Computed values

compound	space group	method	remark	polycrystalline P-wave velocity [km/s]	transverse wave speed cT in a polycrystalline solid [km/s]	θD from elastic constants [K]
ZnGa2S2TeSe	P1, triclinic	DFT (PBEsol)	-	4.023	2.308	265.9
IrCoRhAl4	Amm2	DFT (PBEsol)	-	6.120	3.339	459.6
TaW2B6	R-3m, rhombohedral	DFT (PBEsol)	-	6.406	3.437	552.4
RuIrCo4	Amm2	DFT (PBEsol)	-	5.988	3.267	478.6
YMn3Al3GaO12	R-3	DFT (r2SCAN)	not the ground state	8.837	5.093	798.1
YScAuAg	F-43m, cubic	PET-MAD-S 1.6 (machine-learned potential)	-	3.757	1.766	212.1
Ti6AsPO	Cm, monoclinic	DFT (PBEsol)	-	7.252	4.053	559.6
Fe3Al	Immm	EAM (force field)	-	6.139	3.363	480.5
Al2InGa5As7Sb	Pm, monoclinic	MACE-MPA-0+D3(BJ) (machine-learned potential)	-	4.625	2.425	279.2
Y6Al2C	Fm-3m, cubic	PET-OMat-S (machine-learned potential)	-	5.106	3.128	350.0
HfZr7N8O4	Imm2, orthorhombic	DFT (PBEsol)	doubtful: it relaxed to a cell whose proportions differ from the given one's by over 8%	6.671	2.886	374.0
Pt2Ni2CuRu3	I4mm, tetragonal	DFT (PBEsol)	-	5.535	2.927	415.7